{"compound": "the reaction Ru(EtCp)2* → Ru(cyclo[C(CH2CH3)CCHCHCH])(EtCp)* + H* on Ru(10-15) precovered with 5.9 O per nm²", "system": "1.69 nm² cell", "method": "RPBE//rev-vdW-DF2", "remark": "the layer rearranges into a higher form than its reference, and a lower one may exist; the search may have missed a lower arrangement of the layer", "transition-state energy relative to the gas-phase reactant [eV]": 1.41}
{"compound": "dissociation of adsorbed CH3OH into adsorbed CH3 and OH on Mo(321) with 1.2 ethylbenzene (PhEt) molecules per nm² already adsorbed", "system": "1.67 nm² cell, PhEt: ethylbenzene", "method": "r2SCAN+rVV10//rev-vdW-DF2", "remark": "the same calculation in rev-vdW-DF2 missed its lab check on clean surfaces' barriers; any barrier to entering the layer is left out", "transition-state energy relative to the gas-phase reactant [eV]": -0.22}
{"compound": "Ir(111) surface step CH3CH2I(a) → C2H5(a) + I(a) (1.9 MeCp/nm² preadsorbed)", "system": "1.61 nm² cell", "method": "r2SCAN+rVV10//rev-vdW-DF2", "remark": "the same calculation in rev-vdW-DF2 missed its lab check on clean surfaces' barriers; any barrier to entering the layer is left out; further bonds break past the saddle", "transition-state energy relative to the gas-phase reactant [eV]": -0.75}